Al7BN8 (space group Cm), Pt on Al's site, an ordered alloy, on the 4b site with 4 N neighbours at a mean 1.90 Å / r²SCAN / r_min(Pt–N), charge state q = +2 2.00 angstrom / distance of the Pt atom from the lattice site, charge +2 0.51 angstrom / r_min(Pt–N), charge state q = +1 2.09 angstrom / distance of the Pt atom from the lattice site, charge +1 0.48 angstrom / r_min(Pt–N), charge state q = 0 2.09 angstrom / distance of the Pt atom from the lattice site, charge 0 0.54 angstrom